formula, space group, case, method, result
BaBi₂HfO₆, R3, +1.5% shear strain between [0001] and [1-100], HSE06, calculated electronic band gap 4.08 eV
USnS, P4/nmm, -, PBEsol, formation energy per atom -0.85 eV per atom
Hg3BiI3, Pm, -4.5% uniaxial strain along [010], WC, mean atomic volume 38.5 Å³ per atom
AlAu₄Ga₃O₈, P1, -, GW (G0W0 from HSE06), calculated minimum direct energy gap 1.600 eV